Q: What does DFT-HSE06 give for a rhodium-for-silicon substitution in 3C-SiC (most stable geometry for each charge state) (remark: the spin is unsure; not checked against measurements)?
A: The change in defect formation energy at +1.5% volumetric strain under hydrostatic deformation, charge state -1, Fermi level at the VBM is -127 meV.

Task: estimate the DFT-HSE06 result for a boron-for-gallium substitution in wurtzite GaN [P63mc] (most stable geometry for each charge state) (remark: not checked against measurements).
Answer: change in defect formation energy at +1.5% volumetric strain under hydrostatic deformation, charge state +1, Fermi level at the VBM 116 meV and formation energy change ΔE_form at the VBM for defect charge +1 (uniaxial stress ∥ [100], +1% strain) 108 meV

Q: What does DFT-HSE06 give for a tin-for-titanium substitution in anatase TiO2 (most stable geometry for each charge state) (remark: an unsure charge correction; the supercell may bias an open shell's anisotropy; not checked against measurements)?
A: The change in defect formation energy at +1.5% volumetric strain under hydrostatic deformation, charge state +1, Fermi level at the VBM is -163 meV, the change in defect formation energy at +2% biaxial strain in the (001) plane for charge state +1, with the Fermi level at the VBM is -162 meV and the strain-induced shift in formation energy for the lowest-energy defect orientation, uniaxial stress along [100], +1% strain, q = +1, EF = E_VBM is -66 meV.

Q: What does DFT-HSE06 give for the vacancy paired with the fluorine interstitial in diamond cubic Si [Fd-3m] (most stable geometry for each charge state) (remark: it may have changed its form)?
A: The change in defect formation energy at +1.5% volumetric strain under hydrostatic deformation, charge state +1, Fermi level at the VBM is -28 meV, the formation energy shift for q = +1 at EF = EV under -2% in-plane biaxial strain on (001), energetically preferred orientation is -335 meV, the strain-induced shift in formation energy for the lowest-energy defect orientation, uniaxial stress along [110], -1% strain, q = +1, EF = E_VBM is -73 meV and the strain-induced shift in formation energy for the lowest-energy defect orientation, uniaxial stress along [110], +1% strain, q = +1, EF = E_VBM is -22 meV.

Task: estimate the DFT-HSE06 result for the oxygen interstitial in cubic GaAs (most stable geometry for each charge state) (remark: a charge isn't stable at this strain).
Answer: change in defect formation energy at +1.5% volumetric strain under hydrostatic deformation, charge state -2, Fermi level at the VBM -54 meV, formation energy shift for q = -2 at EF = EV under +2% in-plane biaxial strain on (001), energetically preferred orientation -357 meV and strain-induced shift in formation energy for the lowest-energy defect orientation, uniaxial stress along [110], +1% strain, q = -2, EF = E_VBM -90 meV